r²SCAN+rVV10 shifted to the HSE06 gap predicts that TlNpSnBr6 (P-31c) has a n(0) of 1.96, an electronic dielectric constant of 3.84, an index of refraction n for 589 nm light of 2.02, a birefringence Δn at long wavelengths of 0.021, a Δn at 589 nm of 0.021 and a constringence of 22.

DFT (r2SCAN) predicts that trigonal Eu2O2CN2 (P-3m1, trigonal) has an average Eu Bader charge of 2.07 e, an average C Bader charge of 1.73 e, an average O Bader charge of -1.32 e and an average N Bader charge of -1.62 e.

DFT (r2SCAN) predicts that hexagonal InZnDy (P6_3/mmc, hexagonal) has a Dy 5d contribution to N(E_F) in states per eV per Dy atom of 1.19, a Zn 3d contribution to N(E_F) in states per eV per Zn atom of 0.019, an In 5s contribution to N(E_F) in states per eV per In atom of 0.008 and an In 5p contribution to N(E_F) in states per eV per In atom of 0.36.

r²SCAN+rVV10 gives Cs4US5 (I4) a m_h* (ab plane) of 6.7 m_e and a m_h* (∥ c) of 21 m_e.